Simulation summary

ReTe2 [P-1] | r²SCAN+rVV10 | magnetization M 0.00 Bohr magnetons per atom
Zr8O3N4 [R-3m] | DFT-r2SCAN | magnetization M 0.00 Bohr magnetons per atom
Ca(N3)2 [Fddd] | DFT-r2SCAN | magnetization M 0.00 Bohr magnetons per atom
MgSc2S3 [C2/m] | DFT-r2SCAN | magnetization M 0.00 Bohr magnetons per atom
Fe5Co6Si [Immm] | DFT-r2SCAN | magnetization M 2.11 Bohr magnetons per atom
KCuZrSe3 [Cmcm] | DFT-r2SCAN | magnetization M 0.00 Bohr magnetons per atom
Ca4GeO6 [R-3c] | DFT-r2SCAN | magnetization M 0.00 Bohr magnetons per atom
pyrochlore Y2Ti2O7 [Fd-3m] | PBE0 | magnetization M 0.00 Bohr magnetons per atom
Hf4PdC3 [P63/mmc] | DFT-r2SCAN | magnetization M 0.00 Bohr magnetons per atom
EuGe2-type CaSi2 | rev-vdW-DF2 | magnetization M 0.00 Bohr magnetons per atom
SiBrCl2 [C2/m] | DFT-r2SCAN | magnetization M 0.00 Bohr magnetons per atom
Tb2Mg3Ni2 [Cmmm] | DFT-r2SCAN (remark: 4f moments left out) | magnetization M 0.00 Bohr magnetons per atom